Simulation summary

According to DD-RSH-CAM, Mo on the Te site (Mo$_\text{Te}$) in tetragonal cadmium telluromolybdate (CdMoTeO$_6$) (P$\bar{4}$2$_1$m, #113) has a double donor level (2+/+) above E$_v$ of 2.47 eV, a double donor level (2+/+) below E$_c$ of 2.76 eV, a donor level (+/0) above E$_v$ of 3.07 eV, a donor level (+/0) below E$_c$ of 2.16 eV, an acceptor level (0/−) above E$_v$ of 3.67 eV and an acceptor level (0/−) below E$_c$ of 1.56 eV.
According to r2SCAN+U, Ba2FeWO6 (Immm) has an energy above the convex hull of 0.0 meV atom⁻¹ and a D$_{calc}$ of 7.45 g/cm3.
At the HSE06 level, the (110) surface of Ti3Sn7O20 (Cmmm) (ending in 5 O over Ti2Sn3, from the bulk band edges) shows an electron affinity χ of 5.2 eV.
At the r2SCAN with HSE06 band edges level, N on the Si site (N$_\text{Si}$) in orthorhombic Si$_2$CN$_4$ (Aea2, #41) (in equilibrium with the competing phases the host would decompose into) shows a formation energy ΔE$_f$ with the Fermi level at the center of the bandgap of 6.50 eV.
According to r²SCAN, rhombohedral Ir$_3$MnBa$_2$O$_{12}$(10$\bar{1}$1) (R$\bar{3}$m, #166) (outermost layer O, subsurface 0.5 O (out of 2 O) and Ba) has a WF of 4.1 eV.
At the r²SCAN level, a random alloy of Sc0.75Zr0.25Al3 (Pm-3m) shows a mean nearest-neighbor Sc–Al bond distance of 2.89 Å and a mean nearest-neighbor Zr–Al bond distance of 2.90 Å.
At the r2SCAN with HSE06 band edges level, Br incorporated on the N sublattice (Br$_\text{N}$) in β-silicon nitride (P6$_3$/m, #176) (2c site (1/3, 2/3, 0.25), most favorable growth conditions for the defect) (remark: further charges may be stable) shows a formation energy ΔE$_f$ with the Fermi level at the center of the bandgap of 6.44 eV.
At the r²SCAN level, hexagonal Fe$_3$Zr$_2$Ge(10$\bar{1}$0) (P6$_3$/mmc, #194) (outermost layer a half-occupied layer of Ge, subsurface 2 Fe) shows a site-projected magnetic moment of the outermost Fe atoms of 2.77 μB and a site-projected magnetic moment of the outermost Zr atoms of 0.56 μB.
At the HSE06 level, W incorporated on the In sublattice complexed with a H interstitial defect (W$_\text{In}$–H$_\text{i}$) in monoclinic IGZO (InGaZnO$_4$) (P2/m, #10) (alloy in an ordered configuration) shows a triple donor level (3+/2+) above E$_v$ of 2.42 eV and a triple donor level (3+/2+) below E$_c$ of 0.57 eV.
At the r²SCAN level, the (0001) surface of BaPdWO6 (P312) (ending in half a plane of Ba over 3 O) shows a shift of the outer Ba atoms toward the vacuum, relative to the slab midplane of -0.48 Å.
According to RPA+ on HSE06's orbitals, interstitial Sn diffusion in zinc-blende ZnTe (neutral) (remark: this method missed its lab check) has an energy barrier for migration in three dimensions of 0.41 eV.
At the r²SCAN level, monoclinic HfPtSr$_2$O$_6$(001) (P2$_1$/c, #14) (outermost layer Sr$_2$O$_2$, subsurface 2 O and, on the other side, outermost layer 2 O, subsurface PtHf) shows a mean specific surface energy of 1.45 J/m², an E − E$_{VBM}$ of occupied surface states of 0.81 eV, a depth of empty surface states below the conduction band minimum of 1.05 eV and a tensile surface stress averaged over both faces and all in-plane directions of 1.3 N/m.